The reaction O-H* + Hf(MeCp)2Me(OMe) → O-Hf(MeCp)2(OMe)* + CH4 (Hf(MeCp)2Me(OMe) = methoxo(methyl)bis(methylcyclopentadienyl)hafnium) at a full inhibitor layer of bis(dimethylamino)dimethylsilane (bound by SiMe2(NMe2)2 + H* → SiC4H12N* + C2H7N; 1.7 per nm²), less one molecule per cell, on a-HfO2 (6.7 OH/nm²) (1.19 nm² cell) was studied in ωB97M-V//r2SCAN+rVV10 (remark: not checked against measurements; a spectator ligand has slipped on or left its metal; one patch of a glass that a learned potential made), where its transition-state energy relative to the separated reactants equals 0.39 eV, its E_a from the adsorbed state equals 1.94 eV, its change in transition-state energy due to the inhibitor (inhibited − uninhibited, most favorable site on each) equals 0.88 eV, its ΔE, separated reactants → adsorbed products equals -2.13 eV and its reaction energy including product desorption, relative to the separated reactants equals -1.87 eV. Within transition-state theory on HSE06-D3(BJ)//r2SCAN+rVV10 with a CCSD(T) cluster correction, the etch step (*Si)(*SiH)2SiH + HF(g) → (*Si)(*SiH)2SiF + H2(g) (HF replacing H) on Si(110) with a single hydrogen atom chemisorbed on each first-layer silicon atom (1.25 nm² cell) (remark: r2SCAN+rVV10 missed its lab check on barriers) is found to have a log10(r/s⁻¹) for barrier crossing per vacant site from the gas at 1 Torr and 25 °C of -22.8, a log10(r/s⁻¹) for barrier crossing per vacant site from the gas at 1 Torr and 250 °C of -11.6 and a log10(r/s⁻¹) for barrier crossing per vacant site from the gas at 1 Torr and 600 °C of -5.5. MnP-type palladium monogermanide (space group Pnma) (r2SCAN structure, axes b < a < c) was studied in r2SCAN + Boltzmann transport with a constant relaxation time (remark: this method missed its lab check on Hall coefficients for a constant mean free path; a component's sign depends on the scattering that is assumed), where its ordinary Hall coefficient R_0 at 295 K in a weak field parallel to a (negative for electron-like carriers) equals -0.300 ×10⁻¹⁰ m³/C, its ordinary low-field Hall coefficient R_H for B ∥ b at 295 K (negative for electrons) equals -2.60 ×10⁻¹⁰ m³/C, its low-field ordinary Hall coeff. (295 K, B ∥ c, n-type negative) equals 0.507 ×10⁻¹⁰ m³/C and its directional mean of the ordinary Hall coefficient for ω_cτ ≪ 1 at 295 K (R_H < 0 for electrons) equals -0.797 ×10⁻¹⁰ m³/C. Within transition-state theory on rev-vdW-DF2//r2SCAN+rVV10, the etch step (*Ge)2(*GeH)GeH + H2O(g) + H2O(g) → (*Ge)2GeH(OH) + *GeH2 + H2O(g) (H2O breaking the Ge-Ge dimer bond, with a second H2O as the proton's relay) on H/Ge(100)-(2×1) with H-Ge-Ge-H dimers (1.28 nm² cell) (remark: r2SCAN+rVV10 missed its lab check on barriers) is found to have a common logarithm of the rate coefficient in s⁻¹ for crossing the barrier from the adsorbed state at 25 °C of -5.7, a common logarithm of the rate coefficient in s⁻¹ for crossing the barrier from the adsorbed state at 250 °C of 1.5 and a common logarithm of the rate coefficient in s⁻¹ for crossing the barrier from the adsorbed state at 600 °C of 5.3. the transition state of the gas-phase reaction MoOF4 + HOSiH2OSiH2OH → Mo(OSiH2OSiH2OH)(OH)F4 (singlet path; path: proton relay through the neighboring OH; second reactant: a molecular model of a pair of neighbouring silanols; surface modeled: silica) was studied in ωB97X-D3(BJ), where its H-O distance (shorter forming bond) equals 1.00 Å, its H-O Mayer bond order (shorter forming bond) equals 0.86, its H-O distance (longer forming bond) equals 1.39 Å and its H-O Mayer bond order (longer forming bond) equals 0.28. Within r2SCAN, an O atom (bonded to 1 In, 1 Ga and 1 Zn; 3.48 Å from the defect) at interstitial H (charge +1; as a hydroxyl; nearest metals Zn at 2.5 Å, In at 2.7 Å, In at 2.8 Å, In at 3.2 Å and In at 3.2 Å) in amorphous In-Ga-Zn-O (In:Ga:Zn = 2:1:1) (remark: not checked against measurements; a learned potential made the glass; without the cell's charged background, about 0.2 eV higher per unit of positive charge; with the core hole its sign may differ) is found to have an O 1s BE shift (initial state only) vs. mean O BE of the defect-free film of -0.12 eV and an initial-state O 1s core-level binding energy shift relative to the same atom in the defect-free structure of 0.21 eV. Within HSE06 on r2SCAN geometries, an O atom (bonded to 1 Ga and 2 Zn at 1.83 to 1.93 Å) in InGaZnO4 quenched into the amorphous state at 3 K ps⁻¹ (defect-free, quenched sample 1) (remark: such values missed their lab check; a learned potential made the glass) is found to have a ¹⁷O quadrupole coupling constant (C_Q) of 3.45 MHz. Within HSE06 on r2SCAN+rVV10 geometries, monoclinic (P21/c) Hf0.5Zr0.5O2 (clamped to the polar phase's (001) plane at +1% biaxial strain, in its own lowest orientation, one quasi-random Hf16Zr16O64 cell) (remark: not checked against measurements) is found to have a relative energy with respect to the ferroelectric Pca2_1 film of -58.8 meV per formula unit. Within r2SCAN, a free-standing 3 nm thick (111) film of Mo (space group Im-3m) (33 atomic layers, 300 K, current along [10-1], by projection on atomic spheres) is found to have a fraction of the ballistic conductance carried by layer 1 from the top of 3.6 %, a fraction of the ballistic conductance carried by layer 2 from the top of 2.6 %, a fraction of the ballistic conductance carried by layer 3 from the top of 3.8 %, a fraction of the ballistic conductance carried by layer 4 from the top of 2.4 %, a fraction of the ballistic conductance carried by layer 5 from the top of 2.3 % and a fraction of the ballistic conductance carried by layer 6 from the top of 3.1 %. An O atom (of a hydroxyl; neighbours Ga at 1.96 Å (which has 5 O), In at 2.09 Å (6 O); H at 1.008 Å; 1.01 Å from the defect) at interstitial H (charge +1; as a hydroxyl; nearest metals Ga at 2.5 Å, Ga at 2.7 Å, In at 2.7 Å, In at 2.7 Å and Ga at 2.8 Å) in indium gallium oxide (amorphous, 1 In per 1 Ga) was studied in HSE06 ΔSCF on r2SCAN geometries (remark: a learned potential made the glass; without the cell's charged background, about 0.2 eV higher per unit of positive charge), where its O 1s chemical shift in binding energy, referenced to the average of all O sites in the defect-free film equals 1.12 eV. The reaction [C6H5O]* + MoO2Cl2 → Cl* + [C6H5O]MoO2Cl at a full inhibitor layer of phenol (bound by phenol → C6H5O* + H*; 1.7 per nm²) on a-Si3N4 with an areal density of 4.3 per nm² for NH2 and 4.3 per nm² for NH (1.16 nm² cell, gas at 10 Pa) was studied in transition-state theory on optB88-vdW//r2SCAN+rVV10 (remark: not checked against measurements; its edge-sharing tetrahedra may be unusually reactive; one patch of a glass that a learned potential made; the slab has a lower form; with estimated vibrations), where its log10 k_fwd (k_fwd in s⁻¹, adsorbed reactant) at 400 °C equals -2.3. Within rev-vdW-DF2, an adlayer of atomic I on Mo/Si-terminated tetragonal MoSi2(110) (1.25 nm² cell) is found to have a work function Φ at 5.6 nm⁻² of 5.55 eV, a mean atoms-in-molecules (Bader) net charge per adsorbate at 5.6 per square nanometre of -0.30 e, a work function Φ at 6.4 nm⁻² of 5.14 eV, a mean atoms-in-molecules (Bader) net charge per adsorbate at 6.4 per square nanometre of -0.30 e, a work function Φ at 7.2 nm⁻² of 5.05 eV and a mean atoms-in-molecules (Bader) net charge per adsorbate at 7.2 per square nanometre of -0.29 e. Within HSE06, a Ga dangling bond (backed by three N) with added F near the interface of SiO2 on the polar faces of GaN (0.6 Å into the GaN from interface 1, the Ga face, (0001), of GaN against SiO2) (remark: one site in one model; the site was built around H, so may be tight; a lower structure may be missing; not checked against measurements) is found to have a binding energy (positive if bound) relative to interstitial F 4.9 Å into the GaN (Fermi level at mid-gap of GaN) of 3.66 eV and a binding energy (positive if bound) relative to interstitial F 4.9 Å into the GaN (Fermi level at the CBM of GaN) of 3.38 eV. Within DD-r2SCAN, Cu replacing Zn in zinc-blende ZnS (in its lowest form at each charge) (remark: not checked against measurements) is found to have a lowest eigenvalue of the elastic dipole tensor in charge state 0 (positive for lattice expansion) of -3.3 eV, an intermediate principal elastic dipole component, charge 0 (sign convention: positive = expansive) of -0.2 eV and a largest eigenvalue of the defect force-dipole tensor at charge 0 (positive when the defect expands the lattice) of -0.2 eV. the decomposition CH3CH2CH3* → CH3CH2CH2* + H* over Si-terminated PtSi(011), indexed with b < a < c was studied in harmonic transition-state theory on rev-vdW-DF2 (remark: this method missed its lab check on barriers), where its log10(k_f/s⁻¹) at 200 °C equals 0.0, its log10(k_f/s⁻¹) at 300 °C equals 2.0, its log10(k_f/s⁻¹) at 400 °C equals 3.4, its lg(k_rev/s⁻¹) at 300 °C, site-normalised, unit coverages equals -6.4 and its reactive sticking coefficient at 300 °C (log10) equals -10.5. An O atom (bonded to 2 In and 1 Ga at 1.83 to 2.12 Å) in amorphous In-Ga-Zn-O (In:Ga:Zn = 3:2:1) (defect-free, quenched sample 2) was studied in LAK on r2SCAN geometries (remark: such values missed their lab check; a learned potential made the glass), where its ¹⁷O quadrupole coupling constant (C_Q) equals 5.27 MHz. the gas-phase reaction GeMe3(SiCl3) → GeMe3 + SiCl3 was studied in CCSD(T)//PBE0-D3(BJ), where its bond dissociation enthalpy at 298 K equals 329.3 kJ mol⁻¹. Within ωB97M-V//r2SCAN+rVV10, the reaction O-H* + O-Mg(C5H5)* → (O)2Mg* + CpH (later ligand exchange; following O-H* + MgCp2 → O-Mg(C5H5)* + CpH; the grafted Mg is bonded to one O and two OH of the surface) on α-phase Al2O3(0001) surface after hydroxylation, with an areal density of bridging OH of 15.3 nm⁻² (1.37 nm² cell) (remark: r2SCAN+rVV10 missed its lab check on barriers) is found to have an E_a of 1.01 eV, an E_a,rev (from adsorbed products) of 0.27 eV and an E_a,overall incl. desorption (largest energy increase from any state to a later one) of 1.65 eV. Within r2SCAN+rVV10, SiH3(NiPr2) adsorbed on Ru(0001), with a full layer of H in fcc hollows (coverage 0.99 per nm², intact) is found to have a min. nonbonded d(H···Ru), H in adsorbate, Ru in surface of 2.72 Å and a maximum change in Si–N bond length upon adsorption of 0.011 Å. Within r2SCAN, titanium mononitride (space group Fm-3m) (under a constant hydrostatic tension of 2 GPa, in tension along [100], other stresses relaxed, stress and strain counted from the hydrostatic state) is found to have an ε_trans along [010] at ε_axial = +1% of -0.2 %, an ε_trans along [010] at ε_axial = +2.5% of -0.4 %, an ε_trans along [010] at ε_axial = +5% of -0.8 % and an ε_trans along [010] at ε_axial = +7.5% of -1.1 %. Within ωB97M-V//r2SCAN+rVV10 with a CCSD(T) cluster correction, the ligand transfer F* + Si(CH3)4 → CH3* + SiF(CH3)3, which hands CH3 to a top Si atom (originally bonded to 3 O and 1 F) on amorphous SiO2 film surface carrying 4.1 fluorine atoms per nm² (1.45 nm² cell) (remark: r2SCAN+rVV10 missed its lab check on barriers; one patch of a glass that a learned potential made) is found to have an intrinsic activation energy (relative to the adsorbed reactant) of 2.85 eV, a transition-state energy relative to the separated reactants of 2.34 eV, a reverse activation barrier relative to the adsorbed products of 2.89 eV and an E_a,overall (largest rise from any state to a later one, incl. desorption) of 2.85 eV. gaseous NiHBr (name: bromohydridonickel) was studied in ωB97M-V without VV10//ωB97X-D3(BJ) (remark: not checked against measurements), where its electronic contribution to the mean static polarizability equals 7.85 Å3. Tetrakis(dimethylamido)hafnium adsorbed on a full inhibitor layer of hexamethyldisilazane (bound by SiMe3(NHSiMe3) → Si2C6H18N* + ½ H2; 2.0 per nm²) on pristine W(110) (1.48 nm² cell) was studied in r2SCAN+rVV10 (remark: not checked against measurements), where its non-dissociative adsorption energy (negative if bound) equals -0.67 eV. perovskite-phase CaTiO3 with Sc occupying 1 of the Ti sites and F occupying 1 of the O sites in 8 formula units (lowest arrangement found, stress-free, space group P1, pseudocubic axes a ≤ b ≤ c, single domain at 0 K and fixed strain) was studied in LDA (remark: the same calculation in r2SCAN+rVV10 missed its lab check; functionals disagree on how polar it is; the cell is polar, so this may be a frozen ferroelectric's response; r2SCAN+rVV10 overestimates undoped CaTiO3's permittivity), where its differential permittivity along b averaged over fields from −1 to +1 MV/cm equals 131, its P_ind along b (E = 1 MV/cm, stiffer sense) equals 11.02 μC/cm², its dielectric energy density at 1 MV/cm applied in the less easily polarised sense of the b axis equals 4.55 J/cm³, its change in polarization on applying 1 MV/cm along the softer of the ±b directions equals 12.00 μC/cm² and its stored energy density at 1 MV/cm along the b axis for the softer field polarity equals 4.78 J/cm³.